Computed values

B2 ZnAu was studied in TASK (remark: not checked against measurements; the lattice has imaginary phonons at 295 K in one or more functionals), where its specific Sharvin conductance, (001) plane equals 0.904 ×10¹⁵ S/m², its specific Sharvin conductance, (110) plane equals 0.889 ×10¹⁵ S/m², its specific Sharvin conductance, (111) plane equals 0.925 ×10¹⁵ S/m² and its average Sharvin conductance per unit area over all plane orientations equals 0.901 ×10¹⁵ S/m².

ZrAs$_{2}$ (Pnma, orthorhombic) (r2SCAN-optimized geometry with lattice parameters b < a < c) was studied in r2SCAN with spin–orbit coupling, where its specific Sharvin conductance, (001) plane equals 0.0575 ×10¹⁵ S/m², its specific Sharvin conductance, (100) plane equals 0.129 ×10¹⁵ S/m², its specific Sharvin conductance, (010) plane equals 0.0968 ×10¹⁵ S/m², its specific Sharvin conductance, (110) plane equals 0.110 ×10¹⁵ S/m², its specific Sharvin conductance, (101) plane equals 0.112 ×10¹⁵ S/m² and its specific Sharvin conductance, (011) plane equals 0.0941 ×10¹⁵ S/m².

Within HSE06, Ti3Rh2In3 (P-62m) (r2SCAN structure) is found to have a specific Sharvin conductance, (0001) plane of 0.296 ×10¹⁵ S/m², a specific Sharvin conductance, (10$\bar{1}$0) plane of 0.142 ×10¹⁵ S/m², a specific Sharvin conductance, (11$\bar{2}$0) plane of 0.139 ×10¹⁵ S/m² and a specific Sharvin conductance, (10$\bar{1}$1) plane of 0.276 ×10¹⁵ S/m².

Within LAK, skutterudite NiSb$_{3}$ (r2SCAN-optimized geometry) is found to have a specific Sharvin conductance, (001) plane of 0.417 ×10¹⁵ S/m², a specific Sharvin conductance, (110) plane of 0.445 ×10¹⁵ S/m² and a specific Sharvin conductance, (111) plane of 0.453 ×10¹⁵ S/m².

Within r2SCAN, Pd$_{5}$Ba$_{2}$Ge$_{4}$ (Cmce, orthorhombic) (after r2SCAN structural relaxation, unit cell with c < a < b) is found to have a specific Sharvin conductance, (001) plane of 0.310 ×10¹⁵ S/m², a specific Sharvin conductance, (100) plane of 0.245 ×10¹⁵ S/m², a specific Sharvin conductance, (010) plane of 0.191 ×10¹⁵ S/m², a specific Sharvin conductance, (110) plane of 0.227 ×10¹⁵ S/m², a specific Sharvin conductance, (101) plane of 0.304 ×10¹⁵ S/m² and a specific Sharvin conductance, (011) plane of 0.292 ×10¹⁵ S/m².

Within LAK, Ni$_{3}$La$_{7}$ (P6$_{3}$mc, hexagonal) (r2SCAN-optimized geometry) is found to have a specific Sharvin conductance, (0001) plane of 0.273 ×10¹⁵ S/m², a specific Sharvin conductance, (10$\bar{1}$0) plane of 0.210 ×10¹⁵ S/m², a specific Sharvin conductance, (11$\bar{2}$0) plane of 0.211 ×10¹⁵ S/m² and a specific Sharvin conductance, (10$\bar{1}$1) plane of 0.253 ×10¹⁵ S/m².

Within r2SCAN with spin–orbit coupling, Pd$_{3}$NaSi$_{2}$ (Imm2, orthorhombic) (after r2SCAN structural relaxation, unit cell with c < a < b) is found to have a specific Sharvin conductance, (111) plane of 0.263 ×10¹⁵ S/m².

Within PBEsol, CdCu$_{2}$Zr (Fm$\bar{3}$m, cubic) (r2SCAN-optimized geometry) is found to have a specific Sharvin conductance, (001) plane of 0.452 ×10¹⁵ S/m², a specific Sharvin conductance, (110) plane of 0.473 ×10¹⁵ S/m² and a specific Sharvin conductance, (111) plane of 0.489 ×10¹⁵ S/m².